DFT results

We ran ωB97M-V//ωB97X-D3(BJ) on the gas-phase dissociation WF5(OEt) → WF4(OEt) + F (remark: not checked against measurements) and found that its bond dissociation energy D_0 is 4.86 eV.

When an O atom (bonded to 1 In and 3 Zn; 2.71 Å from the defect) at interstitial H (charge -1; as H on metal; nearest metals Zn at 1.7 Å, Zn at 1.9 Å, In at 2.5 Å, Zn at 2.6 Å and Zn at 2.7 Å) in amorphous oxide of In and Zn in the atomic ratio 1:5 is calculated with HSE06 on r²SCAN geometries (remark: such values missed their lab check; a learned potential made the glass; usually not the lowest form at this charge), the nuclear quadrupole coupling constant C_Q of ¹⁷O is -2.37 MHz.